tetragonal HfZrAg [I4mm]
functional: PBEsol
bulk modulus: 119 GPa

Sn3Ge2 [Imma]
functional: r2SCAN
bulk modulus: 51 GPa

orthorhombic TaTe5 [Cmcm]
functional: rVV10
bulk modulus: 28 GPa

monoclinic In3AlSb3As [Pm]
functional: PET-OMAD-S (machine-learned potential)
bulk modulus: 45 GPa

orthorhombic HfTaW2Si2 [Fmm2]
functional: PBEsol
bulk modulus: 232 GPa

orthorhombic Sc2LiAlGa [Pmc2_1]
functional: PBEsol
bulk modulus: 63 GPa

monoclinic Ag5Zn2Ga4 [C2/m]
functional: PBEsol
bulk modulus: 91 GPa

orthorhombic PtPd8Sn2 [Immm]
functional: PBEsol
bulk modulus: 171 GPa